{"compound": "CGe4Sn3", "space_group": "P3m1, trigonal", "system": "neutral V_{Ge} (site 3 of 4), 32-atom cell", "method": "DFT-PBEsol", "density of states within about 0.4 eV of the Fermi level [states/eV per atom]": 0.265}
{"compound": "Ge4SnSr2Zn3", "space_group": "P-4m2, tetragonal", "method": "DFT (LDA)", "density of states within about 0.4 eV of the Fermi level [states/eV per atom]": 0.249}
{"compound": "Co2Pt2Cu", "space_group": "Imm2", "method": "DFT-PBEsol", "remark": "without LO-TO splitting", "highest zone-center phonon [cm⁻¹]": 253}
{"compound": "CuHfIr2Zr2", "space_group": "C2/m, monoclinic", "method": "DFT-PBEsol", "remark": "doubtful: it relaxed to a cell whose proportions differ from the given one's by over 8%", "volume [Å³ per atom]": 17}
{"compound": "MnS4Ti", "space_group": "P2/m, monoclinic", "system": "two-dimensional crystal, 1 layer", "method": "hybrid DFT (HSE06)", "remark": "doubtful: it includes the strain energy of another functional's geometry", "formation energy [eV per atom]": -1.0}
{"compound": "zinc-blende AlP", "system": "Te_{Al}, 3.7% Te", "method": "mTASK", "remark": "doubtful", "net spin moment of the cell [μB]": 0.470, "largest spin moment on one atom [μB]": 0.072}
{"compound": "GeTeU (100) surface", "space_group": "I4/mmm, tetragonal", "system": "8.1 Å film", "method": "DFT (LDA)", "remark": "doubtful: it includes the strain energy of another functional's geometry", "surface energy [J/m²]": 1.4}
{"compound": "GeMn2Ta (110) surface", "space_group": "Fm-3m, cubic", "system": "10.4 Å film", "method": "DFT (r2SCAN)", "density of states within about 0.2 eV of the Fermi level [states/eV per atom]": 0.481, "spin polarisation near the Fermi level [%]": -7.35, "largest spin moment on one atom [μB]": 3.675}